DFT results

1. Br₂ISn (C2/m), -2% biaxial strain parallel to (001): GLLB-SC calculated bandgap energy 3.40 eV
2. Al₃Au₅ (Cmmm): PET-OMat-S (machine-learned potential) (remark: doubtful: it relaxed to a cell whose proportions differ from the given one's by over 8%) lowest optical-branch frequency at the BZ center (negative for an imaginary mode) -33.64 1/cm
3. CaCoLa₂O₁₂SrTe₂ (R3): HSE06 magnetic moment per atom 0.16 Bohr magnetons per atom
4. ordered Ge₀.₃₇₅Si₀.₆₂₅C (P3m1): rev-vdW-DF2 cell volume per atom 11.8 Å^3/atom
5. ordered Cd₀.₆Zn₀.₄Se₀.₄Te₀.₆ (R3m), applied [1-100]–[0001] shear of +4.5%: Stillinger-Weber (force field) strain energy per atom 4.085 meV/atom, shearing stress (τ) 0.999 GPa
6. CdHg3STe3 (Amm2), on the lattice of MgHg3STe3: PET-OMat-S (machine-learned potential) B_0 39 GPa
7. Na3PO4 (Pnma): r2SCAN effective mass of electrons 0.53 m_e
8. La₂Ni₃Pt (R-3m), using the Ca₂PtNi₃ cell parameters: HSE06 DOS near E_F (about ±0.2 eV) 0.404 states/eV per atom, VRH shear modulus G 48.18 GPa, polycrystalline Young's modulus (Hill) 131.5 GPa, elastic stiffness coefficient c11 234.9 GPa, elastic stiffness coefficient c12 129.3 GPa, elastic stiffness coefficient c13 125.0 GPa